DFT results

crystal & space group & theory & result \\
\hline
YZnGa$_{2}$ & Cmcm, no. 63 & r2SCAN & EFG tensor eigenvalue V$_{zz}$ for Ga 3.88 ×10²¹ V/m²; asymmetry parameter η of the Ga EFG tensor 0.38; modulus of the gallium nuclear quadrupole coupling e²Qq/h 16.0 MHz; highest zero-field quadrupole resonance frequency of the Ga nuclei 8.22 MHz \\
Ca$_{4}$MgTa$_{3}$N$_{8}$ & R$\bar{3}$m, no. 166 & r2SCAN & EFG tensor eigenvalue V$_{zz}$ for Mg 0.15 ×10²¹ V/m²; asymmetry parameter η of the Mg EFG tensor 0.00; modulus of the magnesium nuclear quadrupole coupling e²Qq/h 0.744 MHz; highest zero-field quadrupole resonance frequency of the Mg nuclei 0.223 MHz; EFG tensor eigenvalue V$_{zz}$ for Ta 14.9 ×10²¹ V/m²; asymmetry parameter η of the Ta EFG tensor 0.07 \\
Ba$_{2}$InSb$_{2}$ & Cmc2$_{1}$, no. 36 & r2SCAN+rVV10 & EFG tensor eigenvalue V$_{zz}$ for In 3.83 ×10²¹ V/m²; asymmetry parameter η of the In EFG tensor 0.26; modulus of the indium nuclear quadrupole coupling e²Qq/h 71.6 MHz; highest zero-field quadrupole resonance frequency of the In nuclei 11.9 MHz \\
NiPtRhO$_{6}$ & P$\bar{3}$1c, no. 163 & r2SCAN+U & EFG tensor eigenvalue V$_{zz}$ for Ni 0.11 ×10²¹ V/m²; asymmetry parameter η of the Ni EFG tensor 0.00; modulus of the nickel nuclear quadrupole coupling e²Qq/h 0.413 MHz; highest zero-field quadrupole resonance frequency of the Ni nuclei 0.207 MHz; EFG tensor eigenvalue V$_{zz}$ for Rh 3.63 ×10²¹ V/m²; asymmetry parameter η of the Rh EFG tensor 0.00 \\
Ti$_{2}$NiZn & P4mm, no. 99 & r2SCAN & EFG tensor eigenvalue V$_{zz}$ for Ni -2.44 ×10²¹ V/m²; asymmetry parameter η of the Ni EFG tensor 0.00; modulus of the nickel nuclear quadrupole coupling e²Qq/h 9.57 MHz; highest zero-field quadrupole resonance frequency of the Ni nuclei 4.78 MHz; EFG tensor eigenvalue V$_{zz}$ for Zn -1.66 ×10²¹ V/m²; asymmetry parameter η of the Zn EFG tensor 0.00 \\
La$_{3}$Pt$_{2}$In$_{3}$ & P$\bar{6}$2m, no. 189 & r2SCAN & EFG tensor eigenvalue V$_{zz}$ for La 5.11 ×10²¹ V/m²; asymmetry parameter η of the La EFG tensor 0.49; modulus of the lanthanum nuclear quadrupole coupling e²Qq/h 25.4 MHz; highest zero-field quadrupole resonance frequency of the La nuclei 5.31 MHz; EFG tensor eigenvalue V$_{zz}$ for In -9.35 ×10²¹ V/m²; asymmetry parameter η of the In EFG tensor 0.40 \\
Y$_{3}$ZnS$_{2}$ & Immm, no. 71 & r2SCAN & EFG tensor eigenvalue V$_{zz}$ for Zn 4.50 ×10²¹ V/m²; asymmetry parameter η of the Zn EFG tensor 0.51; modulus of the zinc nuclear quadrupole coupling e²Qq/h 13.3 MHz; highest zero-field quadrupole resonance frequency of the Zn nuclei 3.80 MHz; EFG tensor eigenvalue V$_{zz}$ for S -0.38 ×10²¹ V/m²; asymmetry parameter η of the S EFG tensor 0.89 \\
YMo2Ga2 & I4/mmm & r2SCAN & EFG tensor eigenvalue V$_{zz}$ for Ga -1.93 ×10²¹ V/m²; asymmetry parameter η of the Ga EFG tensor 0.00; modulus of the gallium nuclear quadrupole coupling e²Qq/h 8.00 MHz; highest zero-field quadrupole resonance frequency of the Ga nuclei 4.00 MHz \\